Within r²SCAN, HfO4V (C2/m) is found to have a calculated Eg of 1.0 eV.

RuAs (Pnma) was studied in the RPA on formation and cohesion (on r2SCAN's orbitals), where its RPA cohesive energy equals 5.00 eV/atom.